## (10-10)-oriented β-Si3N4 with HF adsorbed on its bare surface to an areal density of 1.5 nm⁻², reaction HF(g) → HF(surface, split or whole), 1.32 nm² surface cell
RPBE//r2SCAN+rVV10 results
remark: not checked against measurements; a rebuilt layer, which a real surface needn't reach
average reaction energy from zero to this coverage: -4.23 eV
mean differential reaction energy over the coverage step from 0.8 per nm² to this coverage: -4.32 eV

## initially bare Ge(100), with buckled dimers (p(2×2)), after adsorbing 12.5 H per nm², reaction 1/2 H2(g) → H(surface), 1.28 nm² cell
(RPA+rSE)@PBEsol//r2SCAN+rVV10 results
remark: r2SCAN+rVV10 missed its lab check on metals; a rebuilt layer, which a real surface needn't reach
average reaction energy from zero to this coverage: -0.26 eV

## initially bare Mo(110), after adsorbing 7.2 N per nm², reaction NH3(g) → N(surface) + 3/2 H2(g), 0.84 nm² cell
r2SCAN+rVV10 results
remark: this method missed its lab check
average reaction energy from zero to this coverage: -0.92 eV

## initially bare Cu(100), after adsorbing 11.8 Cl per nm², reaction HCl(g) → Cl(surface) + 1/2 H2(g), 1.01 nm² cell
RPBE//r2SCAN+rVV10 results
remark: r2SCAN+rVV10 missed its lab check; a rebuilt layer, which a real surface needn't reach
average reaction energy from zero to this coverage: -0.32 eV

## H-adsorbed InP(110) (θ = 16.3 H/nm², initially adsorbate-free surface), reaction 1/2 H2(g) → H(surface), 1.47 nm² surface cell
RPA@PBEsol//r2SCAN+rVV10 results
remark: r2SCAN+rVV10 missed its lab check on metals; a rebuilt layer, which a real surface needn't reach
average reaction energy from zero to this coverage: 0.08 eV

## Si(111):Cl, one Cl on each top Si atom, after substituting F for 7.8 Cl per nm², reaction Cl(surface) + HF(g) → F(surface) + HCl(g), 1.15 nm² surface cell
rev-vdW-DF2//r2SCAN+rVV10 results
remark: r2SCAN+rVV10 missed its lab check on metals
average reaction energy from zero to this coverage: -0.12 eV
mean differential reaction energy over the coverage step from 5.2 per nm² to this coverage: -0.11 eV

## rearranged form of fluorinated rutile TiO2(110), with terminal F and bridging F, after replacing 0.9 O per nm² by 2 F each, reaction O(surface) + 2 HF(g) → 2 F(surface) + H2O(g), 1.15 nm² surface cell
HSE06//r2SCAN+rVV10 results
remark: not checked against measurements; sensitive to the slab's thickness
average reaction energy from zero to this coverage: -0.89 eV

## initially bare Al(110), after adsorbing 26.7 O per nm², reaction H2O(g) → O(surface) + H2(g), 0.90 nm² cell
RPBE//r2SCAN+rVV10 results
remark: r2SCAN+rVV10 missed its lab check; a rebuilt layer, which a real surface needn't reach
average reaction energy from zero to this coverage: -2.06 eV

## initially bare bixbyite In2O3(111), after replacing 5.1 O per nm² by S, reaction O(surface) + 1/2 S2(g) → S(surface) + 1/2 O2(g), 1.78 nm² surface cell
HSE06//r2SCAN+rVV10 results
remark: not checked against measurements
average reaction energy from zero to this coverage: 0.56 eV

## surface-fluorinated rutile-type SnO2(110) with initial F densities of 4.7 nm⁻² (terminal) and 4.7 nm⁻² (bridging), after HF adsorption to 6.2 nm⁻², reaction HF(g) → HF(surface, split or whole), 1.29 nm² surface cell
RPBE//r2SCAN+rVV10 results
remark: not checked against measurements; a rebuilt layer, which a real surface needn't reach; sensitive to the slab's thickness
average reaction energy from zero to this coverage: -0.27 eV
mean differential reaction energy over the coverage step from 4.7 per nm² to this coverage: -0.28 eV

## rearranged configuration of clean monoclinic HfO2(001) after Cl-for-O substitution (2.8 O nm⁻², 2 Cl per O), reaction O(surface) + 2 HCl(g) → 2 Cl(surface) + H2O(g), 1.05 nm² surface cell
HSE06//r2SCAN+rVV10 results
remark: not checked against measurements; a rebuilt layer, which a real surface needn't reach
average reaction energy from zero to this coverage: -1.64 eV
mean differential reaction energy over the coverage step from 0.9 per nm² to this coverage: -1.17 eV

## initially bare AlN(10-10) with 1.1 N per nm² removed and 3 F put in place of each, reaction N(surface) + 3 HF(g) → 3 F(surface) + NH3(g), 0.93 nm² surface cell
RPBE//r2SCAN+rVV10 results
remark: not checked against measurements
average reaction energy from zero to this coverage: -6.22 eV

## GaN(0001) (initially 0.75 ML OH + 0.25 ML H2O filling the Ga top sites) with 1.0 Br atoms per nm² in place of OH, reaction OH(surface) + HBr(g) → Br(surface) + H2O(g), 1.05 nm² surface cell
HSE06//r2SCAN+rVV10 results
remark: not checked against measurements; the polar slab has an unscreened field; the starting surface has a lower form
average reaction energy from zero to this coverage: -0.70 eV

## S-adsorbed NiAl(110) (θ = 8.7 S/nm², initially adsorbate-free surface), reaction S(g) → S(surface), 0.92 nm² surface cell
r2SCAN+rVV10 results
remark: this method missed its lab check; a rebuilt layer, which a real surface needn't reach
average reaction energy from zero to this coverage: -4.67 eV

## initially bare RuAl(110), after adsorbing 1.0 F per nm², reaction F(g) → F(surface), 1.00 nm² cell
RPBE//r2SCAN+rVV10 results
remark: r2SCAN+rVV10 missed its lab check; r2SCAN+rVV10's magnetism here may be an artefact
average reaction energy from zero to this coverage: -4.09 eV

## hydroxylated (0001) surface of α-Al2O3 (15.3 bridging OH per nm²) after OH-to-Cl exchange of 15.3 per nm², reaction OH(surface) + HCl(g) → Cl(surface) + H2O(g), 1.37 nm² surface cell
RPBE//r2SCAN+rVV10 results
remark: not checked against measurements; a rebuilt layer, which a real surface needn't reach
average reaction energy from zero to this coverage: 0.28 eV
mean differential reaction energy over the coverage step from 10.2 per nm² to this coverage: 0.74 eV